[r2SCAN molecular dynamics] gallium(III) antimonide (GaSb) (F4̄3m, no. 216), gallium recoil atom, one 7.57 eV recoil event along [-1 1 0.2] in a 144-atom cell at 0 K, 4-fold coordinated by Sb, launched 43° from the vector to a bonded neighbour, initial line of flight passing 0.6 Å from the Ga atom 4.3 Å ahead: residual Ga vacancy count = 1, residual Sb vacancy count = 0.00, final N_int + N_off-site + N_antisite = 1, number of same-species replacements = 0.00, final displacement of the primary knock-on atom = 5.2 Å
[TASK] Si dangling bond with three N back-bonds plus an added S atom near the interface between SiO₂ and Si₃N₄, within non-crystalline Si₃N₄, 6.8 Å from interface no. 1 (remark: one site in one model; a metastable level in HSE06; a lower structure may be missing; the passivant also bonds to other atoms; its rebonding leaves an atom further out short of a bond; the same calculation in HSE06 missed its lab check): +1/0 CTL referenced to the VBM of amorphous Si₃N₄ = 2.11 eV, 0/-1 CTL referenced to the VBM of amorphous Si₃N₄ = 1.47 eV
[rev-vdW-DF2] dissociation of adsorbed Co(CO)₄ into adsorbed Co(CO)₃ and CO on mixed Co/Si-terminated CoSi(100) precovered with 20.5 cobalt atoms per nm², supercell area of 1.17 nm² (remark: this method missed its lab check on clean surfaces' barriers; an adsorbed state may be short-lived; it may split as it lands): Ea from the adsorbed reactant = 0.03 eV
[RPBE ΔSCF on r2SCAN+rVV10 geometries] bare Ru(0001) surface, F atom (in F3S; bonded to S; F-S 1.63 Å; one of 2 alike) of reacted SF4 (split into F3S (on Ru) and F (on Ru)), adsorption density 0.99 nm⁻² (remark: not checked against measurements; other products may be lower): ΔEB(F 1s) + Φ(adsorbate-free surface), relative to the average over 4 F bonded to S in gaseous SF₄ = -4.16 eV
[rev-vdW-DF2] uncoated rutile-phase TiO₂(110), ordered monolayer of the phosphonic acid C2H7O3P (R-PO(OH)2 → RPO3H* + H*, R = ethyl, H* on a surface anion) (remark: this kind of calculation missed its lab check; sensitive to the slab's thickness; at one density or more, not every molecule is bonded to the surface; at one density or more, a proton has passed between the heads, so the equation gives their average form; at one density or more, protons moved, so the layer isn't quite the equation's product): surface coverage that minimizes the energy per molecule (out of 2.61, 3.49 and 5.23) = 2.61 molecules/nm²
[r²SCAN] Cl_Co at the CSL interface between B20-type CoSi(001) and Ru(0001), 1 solute per 0.96 nm², 5:15 surface unit cell match, twist angle 11.6°, Ru strain 2.5% and -1.4% (remark: this method missed its lab check; an idealized interface, with no sites tried inside the Ru; r2SCAN probably overstates its magnetism; may not be fully relaxed; the host has moments that may be an artifact; the interface was relaxed in a higher electronic state; the conductor would break within itself first): Rice-Wang ΔW_sep per solute, solute retained on the cleaved CoSi surface (< 0 embrittling) = -4.79 eV, ΔW_sep (solute on the CoSi fracture surface) = -0.80 J m-2
[r2SCAN+rVV10 with HSE06 band edges + a hydrogenic model with r2SCAN's band mass] rock-salt lead(II) selenide (Fm3̄m, no. 225), B substituting for Pb (remark: spin-orbit coupling matters here, and is left out; this method missed its lab check): (+/0) charge transition level above the VBM = 0.72 eV, (+/0) charge transition level below the CBM = 0.00 eV
[PBEsol on HSE06 geometries] zinc-blende gallium(III) phosphide, Ti substituting for Ga, charge -1, spin 1, about Td symmetry, nucleus: Ti with 4 P at 2.45 Å, part of the defect and with the most spin (remark: transition-metal guests' couplings missed their lab check; much of the isotropic part may be the PAW potential's error; the orbital term is left out, and may be large): ⁴⁷Ti Fermi contact term a_iso = 13.4 MHz
[RPBE//rev-vdW-DF2] the reaction HCl* → Cl* + H* on Al-terminated RuAl(100) precovered with 5.6 Cl per nm², 1.07 nm² cell (remark: the search may have missed a lower arrangement of the layer; any barrier to entering the layer is left out): Ea,app (from the gas-phase reactant) = 0.16 eV
[PBE0-D3(BJ)/SMD//B3LYP-D4] aqueous oxidation of the Si-H bond of SiH-H on an edge of a ten-atom cage cut from silicon and capped with H, as on a (100) face (a cluster model of silicon) by peracetic acid with HF, extra explicit H2O: 3, etchant: 1 M and preassociated, oxidation: single-step (remark: this method missed its lab check; the change with temperature is unreliable): log10 of the reaction rate per bond in 1/s from the Eyring equation at 80 °C with the preassociated etchant complex at 1 M = -5.0
[DD-PBE0 on HSE06 geometries] wurtzite gallium(III) nitride (P6₃mc, no. 186), Au interstitial, charge 0, spin 1/2, about C1 symmetry, nucleus: Au with 2 N at 1.99 to 2.04 Å and 5 Ga at 2.29 to 2.69 Å, part of the defect, 2.29 Å from the atom with the most spin (remark: transition-metal guests' couplings missed their lab check): ¹⁹⁷Au isotropic hyperfine coupling constant = 12.8 MHz, dipolar part T of the ¹⁹⁷Au hyperfine coupling (A∥ = a_iso + 2T) = 0.78 MHz
[r2SCAN+rVV10] α-cristobalite SiO₂(101) with a single-silanol density of 4.9 nm⁻², reaction O-W(NtBu)2(NMe2)* + NH3 → O-W(NtBu)2(NH2)* + HNMe2 (co-reactant's ligand exchange; following O-H* + W(NtBu)2(NMe2)2 → O-W(NtBu)2(NMe2)* + HNMe2; the grafted W is bonded to one O of the surface), cell area 1.63 nm² (remark: this method missed its lab check on barriers; a higher saddle may lie on the way): transition-state energy above the adsorbed reactants = 0.86 eV, transition state energy ETS referenced to the non-interacting reactants = 0.15 eV, reverse activation barrier from an intermediate = 0.07 eV, effective activation barrier E_eff (maximum height of any state above any preceding state, desorption included) = 1.18 eV